Calculated properties

gas-phase ligand exchange between Ni(TMEDA)Cl2 and SiH(CH3)3 to give NiH(TMEDA)Cl and SiCl(CH3)3, tmeda: tetramethylethylenediamine by ωB97X-D3(BJ) (remark: a ground state's spin is unsure) => Ni-H bond length in the first product (bond formed by the reaction) 1.56 Å, MBO(Ni–H) for the new bond in the first product 0.90, q_Ni (Hirshfeld, product 1) 0.18 e
interstitial carbon near the 4H-SiC(1-100)/SiO2 interface, 6.2 Å into 4H-SiC from interface 2, configuration with 1 C + 2 Si neighbours in the +2 state and 4 Si neighbours in the -2 state by HSE06 (remark: one site in one model; its depth differs with its charge; this method missed its lab check) => isotropic C-13 hyperfine coupling of the atom with the most spin at charge state -1 43.7 MHz
wurtzite (B4) ZnO with a bare (10-10) surface, W atom (in F4W; bonded to 4 F, and to 2 O of the surface) of the adsorbed product of the step WF5* → WF4* + F* (earlier: WF6 dissociates at its bond to F), 0.75 nm⁻² coverage by r²SCAN+rVV10 (remark: the product may have lower forms) => shortest W–F bond length 1.85 Å, distance from W to its farthest bonded F neighbor 2.07 Å, distance from W to the nearest surface O atom 1.76 Å, W-O bond length to surface (max) 1.91 Å, height along the surface normal, measured from the adsorbate-free slab's topmost heavy atom 1.9 Å
CoSi2 (Fm-3m), Ta_{i}–V_{Co} complex, in a hole beside the vacant site by r2SCAN (remark: probably only metastable against splitting into two defects) => defect relaxation volume (192-site supercell) 15.3 Å³, nearest defect atom–Si distance 2.49 Å, separation between the Ta defect and the vacancy center 2.65 Å, net atomic charge of the Ta defect atom from Bader analysis 0.97 e
interstitial-type O defect near the boundary of non-crystalline HfO2 on non-crystalline InGa3Zn2O8, 0.7 Å deep in the amorphous HfO2 measured from interface #1, number of bonds: 2 to O for charge +2 e, 2 to Hf and 2 to Zn for charge -2 e by HSE06 (remark: one site in one model) => net magnetic moment (spin only) in charge state +1 1 Bohr magnetons, shortest interatomic distance from the O atom to a bonded neighbor, O, charge state +1 1.309 Å, IAO atomic charge of O for the defect in charge state +1 -0.22 e, maximum on-site spin moment from Hirshfeld partitioning, on O, charge state +1 0.62 Bohr magnetons
the aqueous cleavage of the Al-N bond of Al(OH)2(H2O)-NHAl(OH)2(H2O) (a cluster model of AlN) by HF2⁻, 3 further explicit waters, etchant at 1 mol/L, a path on which the metal first binds the new group by ωB97M-V/SMD//B3LYP-D4 (remark: this method missed its lab check; includes the metal's uptake of water; the metal may hold too few waters; forms with a further bridge, which can be much lower, were left out) => ΔE‡_el (separated reactants → TS1, Al-F bond formation) -79.9 kJ mol⁻¹, electronic energy change from the separated reactants to the first intermediate (metal bearing a new group other than water, bond still intact) -137.5 kJ mol⁻¹, second-transition-state electronic energy ΔE measured from the isolated reactants (Al–F bond making) -116.1 kJ mol⁻¹
gas-phase ion-pair formation e⁻ + YCl3(NMe3) → YCl3⁻ + NMe3⁺ + e⁻ by ωB97M-V//ωB97X-D3(BJ) (remark: not checked against measurements) => thermodynamic threshold (T = 0 K) 8.02 eV
amorphous oxide with a metal composition of In:Ga:Zn = 1:4:1, O atom (bonded to 2 Ga and 1 Zn at 1.82 to 1.94 Å), defect-free, melt-quenched sample 6 by LAK on r²SCAN geometries (remark: such values missed their lab check; a learned potential made the glass) => ¹⁷O C_Q 5.16 MHz